{"formula": "L12 Zr₃Al", "xc": "HSEsol", "elastic modulus C33 [GPa]": 169, "elastic modulus C44 [GPa]": 83.9, "elastic modulus C66 [GPa]": 83.9}